| crystal | symmetry | functional | formation energy per atom [eV per atom] |
|---|---|---|---|
| In2CuSn | Fm-3m | DFT-PBEsol | 0.24 |